{"formula": "Cs₃KLi₂(PO₄)₂", "sg": "P4̄", "xc": "DFT-r2SCAN", "mass per unit volume [g/cm³]": 4.18, "ΔE vs. competing phases [meV per atom]": 35, "cohesion energy [eV atom⁻¹]": 4.64}